{"formula": "Ir4PtAl5", "sg": "P4/mmm", "xc": "PET-OMAD-S (machine-learned potential)", "remark": "doubtful: it relaxed to a cell whose proportions differ from the given one's by over 8%", "incompressibility [GPa]": 220}
{"formula": "delafossite PtCoO2", "case": "rhenium incorporated on the cobalt sublattice, 1 out of 7", "xc": "r²SCAN", "remark": "doubtful: two programs disagree under PBEsol", "energy of substitution [eV]": 2.36}
{"formula": "intermetallic Fe2Ir", "sg": "Cmcm, #63", "xc": "HSE", "remark": "not the ground state; doubtful: it includes the strain energy of another functional's geometry", "E_f [eV/atom]": 0.22}
{"formula": "Eu2CN2Cl2", "sg": "C2/m, #12", "case": "(100) surface plane, thickness t = 4.7 Å", "xc": "HSE", "maximum local spin moment [μ_B]": 6.810}
{"formula": "Pd3Ni", "sg": "P4/mmm", "xc": "GGA-PBEsol", "DOS within ~0.4 eV of EF [states/eV per atom]": 1.455, "spin polarisation near the Fermi level [%]": -37.56, "maximum local spin moment [μ_B]": 0.915}
{"formula": "Ag2SiSe3", "sg": "P21/c", "xc": "r2SCAN+rVV10", "hole eff. mass (directional harmonic avg.) [m_e]": 1.133}
{"formula": "intermetallic Sc2PdCu", "sg": "P4/mmm, #123", "case": "(110) surface plane, thickness t = 9.2 Å", "xc": "r2SCAN+SOC", "vacuum work function [eV]": 3.52}
{"formula": "Ba2Au6AgZn", "sg": "C2/m", "case": "(010) surface, 10.3 Å film", "xc": "HSE", "calculated band-gap energy [eV]": 0.00}
{"formula": "Al4Zr2C5", "sg": "R-3m", "case": "Au substituting for Zr, 1 in 8", "xc": "GGA-PBEsol", "energy of substitution [eV]": 6.87}
{"formula": "sodium sulfhydrate", "sg": "R3m, #160", "case": "(11-20) surface plane, thickness t = 19.9 Å", "xc": "r²SCAN", "CBM depth below vacuum [eV]": 1.80}
{"formula": "PdNi2InSb", "sg": "P3m1", "case": "(11-20) surface, 8.4 Å film", "xc": "r2SCAN+rVV10", "DOS within ~0.2 eV of EF [states/eV per atom]": 0.567}
{"formula": "Ru4RhNi", "sg": "P3m1", "case": "(11-20) surface, 4.0 Å film", "xc": "HISS", "DOS within ~0.2 eV of EF [states/eV per atom]": 0.719}
{"formula": "indium aluminum nitride (InAl7N8)", "sg": "Cm, #8", "case": "neutral aluminum vacancy (site 3 of 5), supercell of 32 atoms", "xc": "GGA-PBEsol", "total spin magnetic moment of the cell [μ_B]": 1.008, "maximum local spin moment [μ_B]": 0.470}
{"formula": "zinc orthosilicate", "sg": "I-42d, #122", "case": "indium incorporated on the zinc sublattice, 1 out of 12", "measured": "undoped Zn2SiO4 (willemite, R-3): band gap = 5.4 eV", "xc": "HSE", "calculated max. energy gap near EF [eV]": 3.992, "calculated energy gap between occupied and unoccupied states [eV]": 0.000}
{"formula": "intermetallic Ta8Co", "sg": "I4/mmm, #139", "xc": "optB88-vdW", "DOS within ~0.2 eV of EF [states/eV per atom]": 0.929}
{"formula": "Ge6Si9Sb", "sg": "P1, #1", "case": "intermediate defect pair", "xc": "PET-OMat-S (machine-learned potential)", "remark": "doubtful: the cell, or its vacuum, may be too small for this result", "E(pair) − E(isolated defects) [eV]": 0.304}